DFT results

crystal; case; theory; remark; log10[k(400 °C)/s⁻¹]; log10[k(600 °C)/s⁻¹]; log10[k(800 °C)/s⁻¹]; log10[k(1000 °C)/s⁻¹]
otherwise H-covered Si(110); reaction F* + H* → HF(g) (recombinative desorption) at two top atoms that face each other across a trough (Si-F and Ge-H), 1.25 nm² cell; transition-state theory on r2SCAN+rVV10; "this method missed its lab check on barriers; the products lie above the transition state; the saddle may be that of another motion"; -7.6; -2.7; 0.4; 2.5